crystal & space group & case & functional & result \\
\hline
CdTlAsBr$_6$ & P312, No. 149 & - & SevenNet-l3i5 (machine-learned potential) & E$_{form}$ -0.77 eV per atom \\
Zn$_5$Ir$_2$La$_5$ & - & (100)-cut slab, thickness ≈ 12 Å, indices referred to the ordered cell, Sm substituted for the outermost La & DFT-PBEsol & average DOS within approximately ±0.2 eV of the Fermi level 1.624 states/eV per atom; electron spin polarization in an energy window around E$_F$ 48.91 %; maximum local spin moment 5.730 μ_B \\